Formula  Symmetry  Case  Functional  Remark  Result
monoclinic platinum cobalt nickel silicide Pt<sub>6</sub>CoNiSi<sub>8</sub>  Cm  -  DFT-PBE  doubtful: it includes the strain energy of another functional's geometry  energy of mixing from Pt3NiSi4 and Pt3CoSi4 in the Cmc21 structure 0.001 meV/atom
TaNbCN  R3m  (11-20) surface, 6.3 Å film  DFT-PBE  -  surface energy 2.69 J/m²